First-principles data

isolated neutral B–Te atom pair, lowest potential curve found, separated-atom asymptote set to zero
functional: scalar-relativistic Hartree-Fock
remark: not checked against measurements
E_int at R = 0.45 Å: 778.0 eV
E_int at R = 0.5 Å: 587.1 eV
E_int at R = 0.6 Å: 340.8 eV
E_int at R = 0.7 Å: 204.9 eV
E_int at R = 0.8 Å: 128.9 eV
E_int at R = 0.9 Å: 84.10 eV

isolated neutral Ca–Co atom pair, lowest potential curve found, separated-atom asymptote set to zero
functional: scalar-relativistic Hartree-Fock
remark: not checked against measurements
E_int at R = 0.5 Å: 1025.7 eV
E_int at R = 0.6 Å: 541.0 eV
E_int at R = 0.7 Å: 294.2 eV
E_int at R = 0.8 Å: 169.8 eV
E_int at R = 0.9 Å: 103.9 eV
E_int at R = 1 Å: 66.61 eV